{"formula": "amorphous SiO₂ surface with an OH density of 4.1 nm⁻²", "case": "HfCl4 adsorbed on a full inhibitor layer of 1,3-dimethylimidazol-2-ylidene (bound by IMe + H* → C5H9N2*; 0.7 per nm²), A = 1.45 nm², P = 10 Pa", "xc": "transition-state theory on ωB97M-V//r2SCAN+rVV10", "remark": "not checked against measurements; one patch of a glass that a learned potential made; the slab has a lower form; with estimated vibrations", "log10 of the equilibrium fractional coverage by the intact molecule, ignoring reactions (250 °C)": 0.0}
{"formula": "amorphous HfO₂ surface with an OH density of 6.7 nm⁻²", "case": "tricarbonyl(trimethylenemethane)ruthenium adsorbed on a full inhibitor layer of bis(dimethylamino)dimethylsilane (bound by SiMe2(NMe2)2 + H* → SiC4H12N* + C2H7N; 1.7 per nm²), less one molecule per cell,, A = 1.19 nm², P = 10 Pa", "xc": "transition-state theory on rev-vdW-DF2//r2SCAN+rVV10", "remark": "not checked against measurements; one patch of a glass that a learned potential made; with estimated vibrations", "log10 of the equilibrium fractional coverage by the intact molecule, ignoring reactions (250 °C)": -5.9}
{"formula": "bare Cu(111)", "case": "tetrakis(dimethylamido)hafnium adsorbed on a full inhibitor layer of 2,2,6,6-tetramethyl-3,5-heptanedione (enol) (bound by Hthd → C11H19O2* + ½ H2; 1.3 per nm²), less one molecule per cell,, 1.48 nm² cell, gas at 10 Pa", "xc": "transition-state theory on optB88-vdW//r2SCAN+rVV10", "remark": "not checked against measurements; with estimated vibrations", "log10 of the equilibrium fractional coverage by the intact molecule, ignoring reactions (250 °C)": -2.2}
{"formula": "W(110) (clean surface)", "case": "Mo(CO)6 adsorbed on a full inhibitor layer of benzaldehyde (bound by benzaldehyde → C7H5O* + ½ H2; 2.0 per nm²), less one molecule per cell,, A = 1.48 nm², P = 10 Pa", "xc": "transition-state theory on r2SCAN+rVV10", "remark": "not checked against measurements; the adsorbed molecule has taken so much charge that it has all but reacted; with estimated vibrations", "log10 of the equilibrium fractional coverage by the intact molecule, ignoring reactions (250 °C)": 0.0}
{"formula": "bare TiN(100)", "case": "MoCl5 adsorbed on a full inhibitor layer of methanethiol (bound by MeSH → CH3S* + ½ H2; 6.2 per nm²), less one molecule per cell,, 1.78 nm² cell, gas at 10 Pa", "xc": "transition-state theory on r2SCAN+rVV10", "remark": "not checked against measurements; it binds more strongly between the inhibitors; its electronic state is in doubt; the adsorbed precursor is ionized, so this holds only at about one per cell; with estimated vibrations", "log10 of the equilibrium fractional coverage by the intact molecule, ignoring reactions (400 °C)": -2.5}
{"formula": "Ru(0001) (clean surface)", "case": "(cyclopentadienyl)trimethoxohafnium adsorbed on a full inhibitor layer of butanethiol (bound by BuSH → C4H9S* + ½ H2; 5.7 per nm²), less one molecule per cell,, A = 1.57 nm², P = 10 Pa", "xc": "transition-state theory on optB88-vdW//r2SCAN+rVV10", "remark": "not checked against measurements; with estimated vibrations", "log10 of the equilibrium fractional coverage by the intact molecule, ignoring reactions (250 °C)": -6.3}
{"formula": "AlN(0001) terminated by 75% Al-NH₂ and 25% Al-NH₃, following the surface step N-H(s) + MoO₂Cl₂ → N-MoO₂Cl(s) + HCl", "case": "H2 adsorbed, A = 1.00 nm², P = 10 Pa", "xc": "transition-state theory on ωB97M-V//r2SCAN+rVV10", "remark": "not checked against measurements; the polar slab has an unscreened field; the precursor's own reaction is doubtful; the reference surface relaxed to a lower form", "log10 of the equilibrium fractional coverage by the intact molecule, ignoring reactions (250 °C)": -7.2}
{"formula": "hydroxylated monoclinic ZrO2(-111), with 4.5 bridging OH per nm²", "case": "tetrakis(dimethylamido)hafnium adsorbed on a full inhibitor layer of butanethiol (bound by BuSH + OH* → C4H9S* + H2O; 3.0 per nm²), less one molecule per cell,, 1.33 nm² cell, gas at 10 Pa", "xc": "transition-state theory on ωB97M-V//r2SCAN+rVV10", "remark": "not checked against measurements; with estimated vibrations", "log10 of the equilibrium fractional coverage by the intact molecule, ignoring reactions (250 °C)": -4.5}
{"formula": "amorphous Si3N4 with 4.3 NH2 and 4.3 NH per nm²", "case": "bis(ethylcyclopentadienyl)ruthenium adsorbed on a full inhibitor layer of hexafluoroacetylacetone (enol) (bound by Hhfac + NH2* → C5HO2F6* + NH3; 1.7 per nm²), less one molecule per cell,, 1.16 nm² cell, gas at 10 Pa", "xc": "transition-state theory on r2SCAN+rVV10", "remark": "not checked against measurements; one patch of a glass that a learned potential made; the slab has a lower form; with estimated vibrations", "log10 of the equilibrium fractional coverage by the intact molecule, ignoring reactions (250 °C)": -3.3}
{"formula": "Cu2O(100) with 5.6 bridging OH per nm² (a model of copper's native oxide)", "case": "bis(cyclopentadienyl)cobalt adsorbed, 1.43 nm² cell, gas at 10 Pa", "xc": "transition-state theory on rev-vdW-DF2//r2SCAN+rVV10", "remark": "not checked against measurements", "log10 of the equilibrium fractional coverage by the intact molecule, ignoring reactions (250 °C)": -7.8}
{"formula": "Mo(110) (clean surface)", "case": "MoO2Br2 adsorbed on a full inhibitor layer of bis(dimethylamino)dimethylsilane (bound by SiMe2(NMe2)2 → SiC6H17N2* + ½ H2; 2.0 per nm²), A = 1.54 nm², P = 10 Pa", "xc": "transition-state theory on optB88-vdW//r2SCAN+rVV10", "remark": "not checked against measurements; it binds more strongly between the inhibitors; the adsorbed precursor is ionized, so this holds only at about one per cell; with estimated vibrations", "log10 of the equilibrium fractional coverage by the intact molecule, ignoring reactions (400 °C)": -2.9}
{"formula": "amorphous TiO₂ surface with an OH density of 4.1 nm⁻²", "case": "tetrakis(dimethylamido)hafnium adsorbed, A = 1.46 nm², P = 10 Pa", "xc": "transition-state theory on HSE06-D3(BJ)//r2SCAN+rVV10", "remark": "not checked against measurements; one patch of a glass that a learned potential made", "log10 of the equilibrium fractional coverage by the intact molecule, ignoring reactions (250 °C)": 0.0}
{"formula": "hydroxylated wz-ZnO(0001) slab with a bridging OH surface density of 5.6 nm⁻²", "case": "butanethiol adsorbed, A = 1.08 nm², P = 10 Pa", "xc": "transition-state theory on optB88-vdW//r2SCAN+rVV10", "remark": "not checked against measurements; includes a rearrangement of the surface; the polar slab has an unscreened field", "log10 of the equilibrium fractional coverage by the intact molecule, ignoring reactions (250 °C)": -5.6}
{"formula": "amorphous Ta₂O₅ surface with an OH density of 4.7 nm⁻²", "case": "MoO2Cl2 adsorbed on a full inhibitor layer of aniline (bound by aniline + OH* → C6H6N* + H2O; 3.9 per nm²), A = 1.27 nm², P = 10 Pa", "xc": "transition-state theory on rev-vdW-DF2//r2SCAN+rVV10", "remark": "not checked against measurements; one patch of a glass that a learned potential made; the slab has a lower form; with estimated vibrations", "log10 of the equilibrium fractional coverage by the intact molecule, ignoring reactions (400 °C)": -10.1}